DFT results

Compound	Space group	Theory	Remark	Result
Nb2CrMo3	No. 166	DFT-HSE06	-	computed bandgap energy 0.0 eV
KLiCdSe2	No. 156	DFT-r2SCAN	-	computed bandgap energy 1.6 eV
Li3LaBi2	P-3m1	DFT-r2SCAN	-	lowest optical-branch frequency at the BZ center (negative for an imaginary mode) 63.35 1/cm
ScRuNiSn	No. 216	DFT-HSE06	without LO-TO splitting	maximum zone-center phonon frequency (no LO-TO splitting) 252 1/cm